a-SiCN:H (39 at.% H, Si36N22C28H54), reaction Si-N + HBr → Si-Br + H-N of one molecule with one Si-N bond, one site selected as typical, initial bond length 1.77 Å, attacked Si linked to 3 N and 1 C, leaving-group N to 3 Si at 118° and 122° to the bond being broken
functional: transition-state theory on r2SCAN+rVV10
remark: not checked against measurements; the glass is a bond-switching model; the highest of 2 saddles; the molecule is no longer intact at the start; rough, as the saddle's unstable mode wasn't resolved; no tunnelling or back reaction
log10 of the frequency factor in s⁻¹ at 25 °C, zero-point term included: 12.7
base-10 logarithm of the unimolecular rate constant in s⁻¹ for reaction of the pre-reactive complex at 400 °C: 6.3
log10 of the frequency factor in s⁻¹ at 400 °C, zero-point term included: 12.7
base-10 logarithm of the unimolecular rate constant in s⁻¹ for reaction of the pre-reactive complex at 900 °C: 9.0
log10 of the frequency factor in s⁻¹ at 900 °C, zero-point term included: 12.7

Si22C22O33H66 supercell representing low-k OSG (SiCOH) with one terminal methyl per Si, reaction Si-CH3 + NH3 → Si-NH2 + CH4 of one molecule with one Si-CH3 bond, for one representative 1.85 Å Si–C bond, attacked Si coordinated by 3 O and 1 C, leaving C by 3 H and 1 Si, at 110°, 111° and 112° to the breaking bond
functional: transition-state theory on r2SCAN+rVV10
remark: not checked against measurements; the glass is a bond-switching model; no tunnelling or back reaction
log10 of the frequency factor in s⁻¹ at 900 °C, zero-point term included: 13.6